compound	system	method	remark	result
aqueous cleavage of the B-O bond of B(OH)2-OSi(OH)3 (a cluster model of borosilicate glass) by water (helped by NH4⁺)	3 further explicit waters, etchant at 1 mol/L, associative path	LC-ωPBE-D3(BJ)/SMD//B3LYP-D4	this method missed its lab check	Gibbs energy of the reactant complex relative to the separated reactants (25 °C) 21.2 kJ/mol; Gibbs energy of the first transition state relative to the separated reactants (B-O forms, 25 °C) 50.4 kJ/mol; Gibbs energy of the first intermediate relative to the separated reactants (adduct, 25 °C) 39.9 kJ/mol; Gibbs energy of the second intermediate relative to the separated reactants (adduct, 25 °C) 52.1 kJ/mol; Gibbs energy of the third transition state relative to the separated reactants (B-O breaks and H transfer, 25 °C) 61.0 kJ/mol; Gibbs energy of the product complex relative to the separated reactants (25 °C) 23.3 kJ/mol
hydrolysis of Si(NH2)3–NHCH3 (a cluster mimicking SiCN) at the Si–N bond promoted by H3PO4(aq)	3 further explicit waters, etchant at 1 mol/L, associative path	PBE0-D3(BJ)/SMD//B3LYP-D4	this method missed its lab check	Gibbs energy of the reactant complex relative to the separated reactants (25 °C) -37.6 kJ/mol; Gibbs energy of the first transition state relative to the separated reactants (Si-O forms, 25 °C) -7.0 kJ/mol; Gibbs energy of the first intermediate relative to the separated reactants (adduct, 25 °C) -38.0 kJ/mol; Gibbs energy of the second transition state relative to the separated reactants (2 H transfers, 25 °C) -37.3 kJ/mol; Gibbs energy of the second intermediate relative to the separated reactants (adduct, 25 °C) -90.4 kJ/mol; Gibbs energy of the third transition state relative to the separated reactants (Si-N breaks, 25 °C) -47.5 kJ/mol
aqueous cleavage of the Si-O bond of SiH-O at a corner of the cage Si4O6, whose other corners bear H (a cluster model of hydrogen silsesquioxane) by water	3 further explicit waters, in pure water, associative path	ωB97M-V/SMD//B3LYP-D4	this method missed its lab check	Gibbs energy of the reactant complex relative to the separated reactants (25 °C) 27.4 kJ/mol; Gibbs energy of the first intermediate relative to the separated reactants (adduct, 25 °C) 22.3 kJ/mol; Gibbs energy of the second intermediate relative to the separated reactants (adduct, 25 °C) 52.9 kJ/mol; Gibbs energy of the product complex relative to the separated reactants (25 °C) -53.6 kJ/mol
the aqueous cleavage of the Ga-N bond of GaCl2(H2O)-NH2 (a cluster model of GaN) by water	3 further explicit waters, in pure water, hydrolysis	ωB97M-V/C-PCM//B3LYP-D4	this method missed its lab check; includes the metal's uptake of water; the metal may hold too few waters	Gibbs energy of the reactant complex relative to the separated reactants (25 °C) 15.5 kJ/mol; Gibbs energy of the transition state relative to the separated reactants (Ga-N breaks, 25 °C) 44.1 kJ/mol; Gibbs energy of the product complex relative to the separated reactants (25 °C) 4.2 kJ/mol
Si–O bond scission in Si(OSiH3)F2-OSiH3, a molecular model of SiO2, via acidic hydrolysis with H3O⁺ in water	3 further explicit waters, etchant at 1 mol/L, associative path	ωB97M-V/SMD//B3LYP-D4	this method missed its lab check; probably too high, as the hydronium must stay beside the bond	Gibbs energy of the reactant complex relative to the separated reactants (25 °C) 39.8 kJ/mol; Gibbs energy of the first transition state relative to the separated reactants (Si-O forms, 25 °C) 72.1 kJ/mol; Gibbs energy of the first intermediate relative to the separated reactants (adduct, 25 °C) 68.2 kJ/mol; Gibbs energy of the second transition state relative to the separated reactants (H transfer, 25 °C) 79.2 kJ/mol; Gibbs energy of the second intermediate relative to the separated reactants (adduct, 25 °C) 77.7 kJ/mol; Gibbs energy of the third intermediate relative to the separated reactants (adduct, 25 °C) 77.4 kJ/mol
Si–H bond cleavage by aqueous HF in Si(OSiH3)2(SiH3)-H (a cluster model of the native oxide on Si)	3 further explicit waters, etchant at 1 mol/L, associative path	LC-ωPBE-D3(BJ)/SMD//B3LYP-D4	this method missed its lab check	Gibbs energy of the reactant complex relative to the separated reactants (25 °C) 32.6 kJ/mol; Gibbs energy of the first transition state relative to the separated reactants (Si-F forms and 2 H transfers, 25 °C) 51.3 kJ/mol; Gibbs energy of the intermediate relative to the separated reactants (adduct, 25 °C) 49.7 kJ/mol; Gibbs energy of the second transition state relative to the separated reactants (Si-H breaks and H transfer, 25 °C) 83.3 kJ/mol; Gibbs energy of the product complex relative to the separated reactants (25 °C) -65.7 kJ/mol
aqueous Ge–O cleavage of Ge(OH)3-OH by the HF/H3O⁺ pair	3 further explicit waters, etchant at 1 mol/L, its parts already together, associative path	r2SCAN-D4/SMD//B3LYP-D4	this method missed its lab check	Gibbs energy of the reactant complex relative to the separated reactants (25 °C) 19.9 kJ/mol; Gibbs energy of the first transition state relative to the separated reactants (Ge-F forms and H transfer, 25 °C) 29.4 kJ/mol; Gibbs energy of the first intermediate relative to the separated reactants (adduct, 25 °C) 20.4 kJ/mol; Gibbs energy of the second intermediate relative to the separated reactants (adduct, 25 °C) 4.8 kJ/mol; Gibbs energy of the third intermediate relative to the separated reactants (adduct, 25 °C) -2.1 kJ/mol; Gibbs energy of the third transition state relative to the separated reactants (Ge-O breaks, 25 °C) 16.2 kJ/mol
the aqueous cleavage of the Ge-Si bond of GeH2(SiH3)-SiH3 (a cluster model of SiGe) by water	3 further explicit waters, in pure water, direct path with no adduct	PBE0-D3(BJ)/SMD//B3LYP-D4	this method missed its lab check	Gibbs energy of the reactant complex relative to the separated reactants (25 °C) 19.9 kJ/mol; Gibbs energy of the first transition state relative to the separated reactants (Ge-O forms and Ge-Si breaks, 25 °C) 195.4 kJ/mol; Gibbs energy of the intermediate relative to the separated reactants (with the bond broken and a new group on the center, 25 °C) 181.7 kJ/mol; Gibbs energy of the product complex relative to the separated reactants (25 °C) 39.2 kJ/mol
aqueous cleavage of the Sn-O bond of Sn(OH)3-OZn(OH)(H2O)2 (a cluster model of an oxide of In, Ga, Zn or Sn, such as IGZO or ITO) by OH⁻	3 further explicit waters, etchant at 1 mol/L, hydrolysis	r2SCAN-D4/SMD//B3LYP-D4	this method missed its lab check; includes the metal's uptake of water; the metal may hold too few waters; forms with a further bridge, which can be much lower, were left out	Gibbs energy of the reactant complex relative to the separated reactants (25 °C) -137.0 kJ/mol; Gibbs energy of the transition state relative to the separated reactants (Sn-O breaks, 25 °C) -80.9 kJ/mol; Gibbs energy of the product complex relative to the separated reactants (25 °C) -120.9 kJ/mol
aqueous oxidation of the Si-Si bond of SiF-Si across the dimer of a nine-atom cage cut from Si(100) and capped with H (a cluster model of silicon) by HO2⁻	3 further explicit waters, etchant at 1 mol/L, multistep oxidation	PBE0-D3(BJ)/SMD//B3LYP-D4	this method missed its lab check	Gibbs energy of the reactant complex relative to the separated reactants (25 °C) 22.9 kJ/mol; Gibbs energy of the first transition state relative to the separated reactants (Si-O forms and H transfer, 25 °C) 40.0 kJ/mol; Gibbs energy of the first intermediate relative to the separated reactants (adduct, 25 °C) -13.1 kJ/mol; Gibbs energy of the second transition state relative to the separated reactants (Si-Si breaks, 25 °C) -0.7 kJ/mol; Gibbs energy of the second intermediate relative to the separated reactants (with the bond broken and a new group on the center, 25 °C) -17.1 kJ/mol; Gibbs energy of the third transition state relative to the separated reactants (Si-O forms, O-O breaks and 2 H transfers, 25 °C) 24.8 kJ/mol
the aqueous oxidation of the Ga-As bond of Ga(OH)2(H2O)-AsH2 (a cluster model of GaAs) by Cl2	3 further explicit waters, etchant at 1 mol/L	r2SCAN-D4/SMD//B3LYP-D4	this method missed its lab check; includes the metal's uptake of water; the metal may hold too few waters	Gibbs energy of the reactant complex relative to the separated reactants (25 °C) -6.8 kJ/mol; Gibbs energy of the product complex relative to the separated reactants (25 °C) -288.3 kJ/mol
splitting of the Si–Si linkage in SiH(SiH3)2-SiH3 (a molecular model of silicon) by the combined action of two HF in water	3 further explicit waters, etchant at 1 mol/L, its parts already together, associative path	DLPNO-CCSD(T)/CBS//B3LYP-D4 plus ωB97M-V/SMD solvation	this method missed its lab check	Gibbs energy of the reactant complex relative to the separated reactants (25 °C) 34.6 kJ/mol; Gibbs energy of the first transition state relative to the separated reactants (Si-F forms and 2 H transfers, 25 °C) 131.8 kJ/mol; Gibbs energy of the intermediate relative to the separated reactants (adduct, 25 °C) 123.7 kJ/mol; Gibbs energy of the second transition state relative to the separated reactants (Si-Si breaks and H transfer, 25 °C) 148.9 kJ/mol; Gibbs energy of the product complex relative to the separated reactants (25 °C) -25.8 kJ/mol